{"compound": "CeIr", "space_group": "P6₃/mmc, No. 194", "method": "DFT-PBEsol", "DOS near E_F (about ±0.2 eV) [states/eV per atom]": 2.091, "Fermi-surface average of v_F [10⁵ m/s]": 1.423, "G_H [GPa]": 32.58, "VRH Young's modulus [GPa]": 90.11, "C11 [GPa]": 166.3, "C12 [GPa]": 117.0}
{"compound": "TaNb₃", "space_group": "P4/nmm, No. 129", "method": "DFT (r2SCAN)", "DOS near E_F (about ±0.2 eV) [states/eV per atom]": 1.390}
{"compound": "BaAgZn₂Ga", "space_group": "Imm2, No. 44", "system": "3 GPa", "method": "DFT-PBEsol", "DOS near E_F (about ±0.2 eV) [states/eV per atom]": 0.486}
{"compound": "W₅Ag", "space_group": "Cmmm, No. 65", "method": "hybrid DFT (HSE06)", "DOS near E_F (about ±0.2 eV) [states/eV per atom]": 0.553}